Calculated properties

amorphous Al2O3 with 7.2 F per nm², ligand transfer F* + B(CH3)3 → CH3* + BF(CH3)2, which hands CH3 to a top Al atom (originally bonded to 2 O and 2 F), 1.11 nm² cell
functional: rev-vdW-DF2//r2SCAN+rVV10
remark: not checked against measurements; one patch of a glass that a learned potential made; the surface is metastable, as it has a lower form
relative energy of the most stable bound configuration found, referenced to the separated reactants: -0.51 eV
reaction energy from the deepest bound state found to the separated products: 0.73 eV